Simulation summary

Formula, Space group, Functional, Result
KLiRu2O8, "C2/m, No. 12", DFT-r2SCAN, mean atomic volume 16 Å³ per atom
Cu2CoF6, "P-1, No. 2", r2SCAN+U, electron occupation of the 3d subshell per copper atom 9.1; occupied Cu 3d band center relative to the valence band maximum -3.84 eV; electron occupation of the 3d subshell per cobalt atom 7.1; occupied Co 3d band center relative to the valence band maximum -2.08 eV; electron occupation of the 2p subshell per fluorine atom 5.7; occupied F 2p band center relative to the valence band maximum -3.95 eV
SrLaPd2As2, P-3m1, DFT-r2SCAN, intensity reflection coefficient at 450 nm 31 %; intensity reflection coefficient at 550 nm 37 %; intensity reflection coefficient at 633 nm 38 %; intensity reflection coefficient at 650 nm 40 %
K3NaMg2F9, P-3m1, DFT-r2SCAN, DOS at the Fermi level 0.69 per eV per atom
NiRh5Ga4, "P4/mmm, No. 123", DFT-r2SCAN, calculated band gap Eg 0.0 eV
Cs2Cu3TiF12, P21/c, DFT-r2SCAN, elastic stiffness constant C46 -4.0 GPa
ZrPtAl, "P-62c, No. 190", DFT-r2SCAN, intensity reflection coefficient at 450 nm 51 %; intensity reflection coefficient at 550 nm 59 %; intensity reflection coefficient at 633 nm 55 %; intensity reflection coefficient at 650 nm 55 %
YAuSnTe3, "Pnma, No. 62", r2SCAN+rVV10, average Bader volume per Y atom 16.2 Å^3; average Bader volume per Au atom 25.5 Å^3; average Bader volume per Sn atom 25.9 Å^3; average Bader volume per Te atom 36.4 Å^3
MgAu12Al6, "R-3, No. 148", DFT-r2SCAN, absorption cross section per unit volume of a small sphere in water from 400 to 700 nm 16 μm²/μm³; absorption cross section per unit volume of a small sphere in water from 700 to 1350 nm 3.1 μm²/μm³
BaCdOTe, "P6_3mc, No. 186", r2SCAN+rVV10, ΔEf -1.8 eV atom⁻¹
CsFe(SO4)2, P-3m1, r2SCAN+U, hole effective mass mh* in the (001) plane 5.1 m₀; mh* along c 14 m₀
Cu2TaGe, P4/mmm, DFT-r2SCAN, real relative permittivity (n² − k²) at 633 nm 9.2; imaginary part of the dielectric constant at a wavelength of 633 nm 16
Ca2RuGa6, "P-3m1, No. 164", DFT-r2SCAN, intensity reflection coefficient at 450 nm 58 %; intensity reflection coefficient at 550 nm 62 %; intensity reflection coefficient at 633 nm 65 %; intensity reflection coefficient at 650 nm 65 %
LaPt2Al5, "Immm, No. 71", DFT-r2SCAN, "electron occupation of the 5d subshell per lanthanum atom 2.1; lanthanum 5d band centre (filled states only, Fermi level at zero) -2.59 eV; electron occupation of the 4f subshell per lanthanum atom 0.2; lanthanum 4f band centre (filled states only, Fermi level at zero) -1.65 eV; electron occupation of the 5d subshell per platinum atom 9.0; platinum 5d band centre (filled states only, Fermi level at zero) -4.61 eV"
LuCoC, "P4_2/mmc, No. 131", DFT-r2SCAN, "unscreened plasma frequency 1.18 eV; root-mean-square Fermi velocity 1.56 ×10⁵ m/s; bulk resistivity × electron mean free path 57.8 ×10⁻¹⁶ Ω m²; min. plasma freq. 1.16 eV; ωp,max 1.20 eV; resistivity scaling figure of merit ρλ for the best axis 53.3 ×10⁻¹⁶ Ω m²"
C18H10Cl2N2, P21/c, r2SCAN+rVV10, electron effective mass for density of states calculations 9.2 m₀; effective density of states in the conduction band at 300 K 7e+20 cm^-3; energy separation between the two lowest conduction bands 0.00 eV; hole mass 7.4 m₀; density-of-states mass md* for holes 5.1 m₀; valence band effective density of states Nv at 300 K 2.9e+20 cm^-3
CeCd(PO4)2, I-4m2, DFT-r2SCAN, electron occupation of the 5d subshell per cerium atom 1.4; occupied Ce 5d band center relative to the valence band maximum -3.65 eV; electron occupation of the 4f subshell per cerium atom 0.8; occupied Ce 4f band center relative to the valence band maximum -1.46 eV; electron occupation of the 4d subshell per cadmium atom 10; occupied Cd 4d band center relative to the valence band maximum -5.76 eV
Na3Mg2CoO6, C2/m, r2SCAN+U, electron effective mass along [010] 2.4 m₀; effective mass of electrons along the crystallographic a axis 4.2 m₀
KTlMg2F6, "P4/mmm, No. 123", DFT-r2SCAN, energy separation ΔE to the next valence band 1.90 eV
LaHfIr2Al, I-4m2, DFT-r2SCAN, ΔEf -0.9 eV atom⁻¹
Rb2NaInBr6, "I4/m, No. 87", r2SCAN+rVV10, average Bader volume per Rb atom 30.2 Å^3; average Bader volume per Na atom 9.1 Å^3; average Bader volume per In atom 14.9 Å^3; average Bader volume per Br atom 39.9 Å^3
La4AsPTe2, "P2/m, No. 10", r2SCAN+rVV10, CIELAB lightness L* 58; color coordinate a* -7; b* (CIELAB color) -3; C*ab 8
Tb2Ti2O5S2, I4/mmm, DFT-r2SCAN, principal EFG component Vzz at the Ti site 2.79 ×10²¹ V/m²; quadrupole asymmetry parameter for titanium 0.00; magnitude of CQ(Ti) 16.7 MHz; Ti NQR frequency ν_NQR (highest line) 3.57 MHz; principal EFG component Vzz at the S site 0.87 ×10²¹ V/m²; quadrupole asymmetry parameter for sulfur 0.00
BaAg3, "R-3m, No. 166", DFT-r2SCAN, real relative permittivity (n² − k²) at 633 nm -7.2; imaginary part of the dielectric constant at a wavelength of 633 nm 7.3